Calculated properties

r²SCAN+rVV10 run on NOP₂F₁₁ in P1 finished: formation energy = -2.39 eV per atom
r²SCAN run on Ti₂LiN₃ in Immm finished: bulk modulus K = 218 GPa
Boltzmann equation in PET-MAD, on a structure that the potential relaxed and DFT didn't run on InS in I4/m, temperature: 300 finished: proportion of lattice thermal conductivity due to interband phonon tunnelling at 300 K (Boltzmann transport, machine-learned interatomic potential) = 2.08 %, proportion of heat-carrying phonon scattering due to 4-phonon interactions at 300 K (Peierls-Boltzmann equation, machine-learning force field) = 13.2 %, Λ at κ_cum/κL = 0.5 (MLP-based phonon BTE, 300 K) = 66.9 nm, κL along a at 300 K (MLIP, BTE) = 2.79 W/m·K, b-axis lattice thermal conductivity at 300 K (machine-learned interatomic potential, phonon BTE) = 2.79 W/m·K, lattice thermal conductivity along the c axis at 300 K (BTE, MLIP) = 10.59 W/m·K
HSE run on MgGeB₂O₆ in R3̄ finished: computed electronic band gap = 6.66 eV
r²SCAN run on BP₃O₆N₂ in P1 finished: modulus of rigidity (G) = 61 GPa, tensile modulus = 138 GPa
HSE run on ZnBeSe2 in R3m finished: computed electronic band gap = 3.33 eV
r²SCAN+rVV10 run on 15R-ZnS in R3m finished: modulus of rigidity (G) = 35 GPa, tensile modulus = 92 GPa; vs experiment: ZnS (cubic, F-43m): shear modulus = 31.5 GPa; ZnS (phase not stated): Young's modulus = 75 GPa (polycrystal, CVD)
r²SCAN run on ordered BeSe₀.₂S₀.₈ in I4̄m2 finished: density = 2.79 g cm⁻³, energy above the convex hull of competing phases = 10 meV atom⁻¹, cohesive energy = 4.48 eV per atom